r2SCAN meta-GGA gives La3BiO6 in Ia-3 a net moment of 0.00 μB/atom.